- W2SeO5 (space group I4/mmm): HSE06 (remark: doubtful: the cell and its end members may not have kept one structure) enthalpy of mixing ΔH$_{mix}$ from the Pm-3m end members WO$_{3}$ and WSe$_{3}$ 180.1 meV/atom
- rock-salt magnesium selenide (space group Fm-3m, cubic), uniaxially strained by -3% along [111], zero transverse strain: PBEsol lowest optical phonon frequency at Γ (imaginary shown as negative) 208.2 cm^-1
- RuNbCN (space group Amm2): HSE06 E$_{form}$ -0.12 eV atom⁻¹
- monoclinic Pb$_{2}$ZnSnSe$_{4}$ (lead zinc tin selenide) (space group P2/m, monoclinic): MACE-MPA-0 (machine-learned potential) (remark: without LO-TO splitting) highest phonon wavenumber at q = 0 (without LO–TO splitting) 152 cm^-1
- rhombohedral barium bismuth oxide: PET-OMat-S (machine-learned potential) lowest optical phonon frequency at Γ (imaginary shown as negative) 10.45 cm^-1
- LaZn4Ag2 (space group I4/mmm): HSE06 density of electronic states g(E) within roughly 0.2 eV on either side of the Fermi level 0.272 states/eV per atom
- In4Al3GaO12 (space group P-1): B3LYP average volume per atom 10.2 Å^3/atom
- A15 Cr$_{3}$Ir: SevenNet-0 (machine-learned potential) lowest optical phonon frequency at Γ (imaginary shown as negative) 78.64 cm^-1